| Crystal | Symmetry | Case | Method | Work function φ [eV] |
|---|---|---|---|---|
| V-Cr-Mn compound V4Cr2Mn3 | P-3m1, #164 | (10-10) surface plane, 13.9 Å thick layer | DFT (PBEsol) | 4.2 |